{"compound": "RuO2", "space_group": "No. 205", "system": "Ag substitutional on Ru (Ag(Ru)), sublattice concentration 1/8", "method": "GGA-PBEsol", "ΔE_sub [eV]": 2.93}
{"compound": "ordered MgIn0.5Al1.5O4", "space_group": "No. 12", "system": "Co substitutional on Al (Co(Al)) (4-fold site), sublattice concentration 1/6", "method": "GGA-PBEsol", "ΔE_sub [eV]": 6.03}